Computed values

At the DFT (PBEsol) level, Ru_2 cluster adsorbed on Cu(100) (unreacted with the surface) (remark: the same calculation in r2SCAN+rVV10 missed its lab check) shows an energy of the heaped or upright form less the flat-lying form of 2.48 eV.

At the HSE06 hybrid DFT level, interstitial H near the Si0.5Ge0.5/Si(001) heterointerface, Si0.5Ge0.5 coherent with the Si substrate (8.1 Å into Si0.5Ge0.5 from interface 1, bonded to 1 Ge + 1 Si at charge +1 and to 1 Si at charge -1) (remark: one site in one model; one charge is only metastable; this method missed its lab check) shows a defect transition level (0/-1) above EV of Si0.5Ge0.5 of -0.04 eV, a trap level (0/-1) below EC of Si0.5Ge0.5 of 0.78 eV, a trap energy ET − EV for the 0/-1 transition, referenced to the Si valence band of 0.47 eV and a trap depth below the Si conduction band, 0/-1 transition of 0.66 eV.